First-principles data

We ran HSE on interstitial Rh in 4H-SiC [P63mc] (4H polytype, charge +1, spin 1, about C3v symmetry, nucleus: Si with 4 C at 1.79 to 2.04 Å and 1 Rh at 2.17 Å, 2.17 Å from the atom with the most spin, mean of 3 alike) (remark: the ground state is unsure; the isotropic part lacks core polarization) and found that its ²⁹Si a_iso is 2.35 MHz and its axial spin-dipolar term b of the ²⁹Si A-tensor (A∥ = a_iso + 2b) is 2.22 MHz.
When a complex of a substitutional Se atom and a substitutional Au atom (Se_Si–Au_Si) in Si (charge +1, spin 1, about C3v symmetry, nucleus: Si with 4 Si at 2.34 to 2.36 Å, 3.86 Å from the atom with the most spin, mean of 6 alike) is calculated with HSE (remark: the ground state is unsure; the isotropic part lacks core polarization), the ²⁹Si a_iso is -7.35 MHz and the axial spin-dipolar term b of the ²⁹Si A-tensor (A∥ = a_iso + 2b) is -2.16 MHz.